DFT results

formula; symmetry; functional; remark; ΔE_f [eV/atom]
beta-Y2NCl3; C2/m; DFT-HSE06; -; -2.32
WAgNi4; F-43m; DFT (LDA); -; 0.08
V8Rh; I4/mmm; DFT-HSE06; -; -0.23
Rb2LaBiTe4; P2/m, No. 10; DFT-PBEsol; -; -1.01
HfCu; P4/nmm, No. 129; r2SCAN+rVV10; -; -0.16
Ga4SbPBi2; I-4; DFT-PBEsol; -; -0.07
Cd3Zn3S2Se4; P3m1, No. 156; r2SCAN+D3(BJ)-ATM; -; -0.80
Ba2SrCaTe4; I4/mmm, No. 139; DFT-PBEsol; -; -1.70
Sc2NS; R3m; DFT-HSE06; -; -1.98
Nb3VC2N2; R-3m; MS-B86bl; doubtful: it includes the strain energy of another functional's geometry; -0.70
AlIn3O4Cl4; Fmm2, No. 42; r2SCAN+D3(BJ); -; -1.91
Ti5W; Cmmm, No. 65; DFT-HSE06; -; 0.07